DFT results

WC run on triclinic Na2YAgI2Br4 in P1, No. 1 finished: volume = 32.8 Å^3/atom
N12 run on In2AlBAs4 in Amm2, +1.5% biaxial strain in the (001) plane finished: volume = 22.8 Å^3/atom
LDA run on LaRu2GeP in I4mm finished: density of states within about 0.2 eV of the Fermi energy = 0.446 states/eV per atom
SOGGA run on Sn4SSeTe2 in R3m, +3.6% biaxial strain in the (11-20) plane (remark: doubtful: the cells may differ in a second way, such as a distortion that only some of them made, so their differences needn't come from the stated change) finished: E_strain = 18.25 meV per atom
PET-OMAD-S (machine-learned potential) run on rhombohedral MgZn3S2Te2 in R3m, No. 160 finished: c44 = 12.97 GPa, Poisson's ratio (Hill) = 0.334, polycrystalline longitudinal elastic wave velocity v_l = 4.157 km/s, polycrystalline transverse sound velocity = 2.075 km/s, Debye characteristic temperature from elastic data = 238.9 K
PBEsol run on orthorhombic CdPt3O6 in Cmmm, No. 65 finished: computed minimum direct energy gap = 0.250 eV
HSE06 run on rhombohedral Cs3Li3Bi2 in R-3m, No. 166 finished: volume = 41.8 Å^3/atom
HSE06 run on tetragonal Zn2SSe in I-42d, No. 122, (110) in-plane biaxial strain of -1% finished: lattice strain perpendicular to the (110) planes = 0.758 %
rev-vdW-DF2 run on orthorhombic SiSSe in Cmmm, No. 65 (remark: doubtful) finished: length of lattice vector a = 8.350 Å
HSE06 run on B19 TiPt in Pmma, +3.38% shear strain between [100] and [010] finished: density of states within about 0.2 eV of the Fermi energy = 0.660 states/eV per atom, mean Fermi velocity ⟨v_F⟩ = 4.395 10⁵ m/s, E_strain = 4.092 meV per atom, shear stress τ = 2.522 GPa
r²SCAN run on trigonal MgCdZn4Te6 in P3m1, No. 156 finished: ΔH_f = -0.62 eV per atom
PET-OMat-S (machine-learned potential) run on hexagonal PdCu2Sn2 in P-6m2, No. 187 finished: softest optical mode frequency at q = 0 (negative if unstable) = 52.02 cm-1